Computed values

HSE06 at r²SCAN's lattice run on rutile SnO2, Nb–N complex (NbSn–NO), Cs-symmetric defect, net charge 0 finished: N–Nb bond length at the defect = 1.851 Å